First-principles data

| formula | system | theory | remark | result |
|---|---|---|---|---|
| subsurface interstitial O under the Cu(100) surface | the most weakly bound atom of an adsorbed layer of 5.1 O atoms/nm² (3 per cell), with the others left on the surface, most stable site 2.15 to 4.3 Å deep | rev-vdW-DF2 | - | frequency ν of the softest of the three localized O modes with the host held fixed 341 1/cm; vibrational wavenumber of O in the frozen host (intermediate mode of three) 400 1/cm; highest of the three O normal-mode frequencies in a rigid host 402 1/cm |
| atomic O at the stepped Ir(211) surface | 1.4 oxygen atoms per square nanometre, energetically most favourable site | rev-vdW-DF2 | - | frequency ν of the softest of the three localized O modes with the host held fixed 157 1/cm; vibrational wavenumber of O in the frozen host (intermediate mode of three) 439 1/cm; highest of the three O normal-mode frequencies in a rigid host 553 1/cm |
| additional O atom in a-Cu₅₀Zr₅₀ | one periodic cell, energetically preferred site, d(Zr) = 2.26, 2.26, 2.30, 2.34, 2.37, 2.40 Å | r2SCAN meta-GGA | a most stable site has a host atom moved to another place, and a lower one may have been missed; a learned potential made the glass | frequency of the lowest of three localized O vibrations with the host held fixed 313 1/cm; frequency of the second-lowest of the three oxygen vibrational modes with the host held fixed 341 1/cm; highest of the three normal-mode frequencies of oxygen in a rigid host 369 1/cm |
| additional O atom in a-Pd₈₀Si₂₀ | in one cell, at the most stable site, with nearby atoms Si 1.65, Pd 2.22, Pd 2.23, Pd 2.33 Å away | r2SCAN meta-GGA | a learned potential made the glass | frequency of the lowest of three localized O vibrations with the host held fixed 250 1/cm; frequency of the second-lowest of the three oxygen vibrational modes with the host held fixed 297 1/cm; highest of the three normal-mode frequencies of oxygen in a rigid host 647 1/cm |
| transition state for diffusion of O into the Si-terminated hexagonal MoSi2(10-11) surface | 1.4 O atoms per nm², between the lowest-energy site up to 2.15 Å below the surface and the lowest-energy site 2.15–4.3 Å below it | rev-vdW-DF2 | - | lower frequency of the two O modes orthogonal to the reaction coordinate in a rigid host 270 1/cm; O local vibrational mode (LVM) frequency, higher of two normal to the migration path, host frozen 759 1/cm |
| subsurface interstitial O under the Co/Si-terminated CoSi2(110) surface | the most weakly bound atom of an adsorbed layer of 4.9 O atoms/nm² (4 per cell), with the others left on the surface, most stable site up to 2.15 Å deep | rev-vdW-DF2 | a whole plane shifted sideways, so it may depend on the slab's size | frequency ν of the softest of the three localized O modes with the host held fixed 270 1/cm; vibrational wavenumber of O in the frozen host (intermediate mode of three) 626 1/cm; highest of the three O normal-mode frequencies in a rigid host 664 1/cm |
| interstitial O in the subsurface of Al/Rh-terminated RhAl(110) | 1.3 oxygen atoms per nm², in the most stable of the sites lying up to 2.15 Å under the surface | rev-vdW-DF2 | - | frequency ν of the softest of the three localized O modes with the host held fixed 89 1/cm; vibrational wavenumber of O in the frozen host (intermediate mode of three) 485 1/cm; highest of the three O normal-mode frequencies in a rigid host 645 1/cm |